crystal	symmetry	theory	result
Ag1 Cd2 Ga1 S2 Se2	Cm, #8	r2SCAN+rVV10 and r2SCAN	stiffness coefficient c11 75.2 GPa; stiffness coefficient c12 35.5 GPa; stiffness coefficient c13 43.8 GPa; stiffness coefficient c22 73.8 GPa; stiffness coefficient c23 45.1 GPa; stiffness coefficient c33 76.9 GPa
disodium peroxide	P-62m, #189	r2SCAN	stiffness coefficient c11 109 GPa; stiffness coefficient c12 38.2 GPa; stiffness coefficient c13 27.1 GPa; stiffness coefficient c33 114 GPa; stiffness coefficient c44 30.9 GPa
Sb2 Sr2 Zn1	Cmc21, #36	r2SCAN+rVV10 and r2SCAN	stiffness coefficient c44 18.0 GPa; stiffness coefficient c55 30.1 GPa; stiffness coefficient c66 35.0 GPa
Gd5Y3O12	I212121	r2SCAN and HSE06	stiffness coefficient c44 68.8 GPa; stiffness coefficient c55 68.8 GPa; stiffness coefficient c66 69.2 GPa
monoclinic lanthanum dititanate	-	r2SCAN	stiffness coefficient c46 1.0 GPa
F1 P1 S3	Pc, #7	r2SCAN+rVV10 and r2SCAN	stiffness coefficient c46 -0.7 GPa
BeCdSn2P4	I-4	r2SCAN	stiffness coefficient c16 0.1 GPa
CoAl3O6	R3	r2SCAN+U	stiffness coefficient c15 -17.9 GPa
SrBi2Ta2O9	Cmc21	r2SCAN+rVV10 and r2SCAN	stiffness coefficient c44 88.1 GPa; stiffness coefficient c55 17.6 GPa; stiffness coefficient c66 6.4 GPa
ordered W0.75Mo0.25Te0.5Se1.5	P-6m2, #187	r2SCAN+rVV10 and r2SCAN	stiffness coefficient c11 184 GPa; stiffness coefficient c12 39.6 GPa; stiffness coefficient c13 11.1 GPa; stiffness coefficient c33 47.5 GPa; stiffness coefficient c44 16.5 GPa
ordered YAgTe1.5S0.5	Cm, #8	r2SCAN+rVV10 and r2SCAN	stiffness coefficient c44 29.1 GPa; stiffness coefficient c55 25.7 GPa; stiffness coefficient c66 19.7 GPa; stiffness coefficient c15 -0.6 GPa; stiffness coefficient c25 -0.7 GPa; stiffness coefficient c35 -0.8 GPa
Hf3 O8 Sn1	P2, #3	r2SCAN	stiffness coefficient c11 308 GPa; stiffness coefficient c12 172 GPa; stiffness coefficient c13 170 GPa; stiffness coefficient c22 266 GPa; stiffness coefficient c23 91.4 GPa; stiffness coefficient c33 321 GPa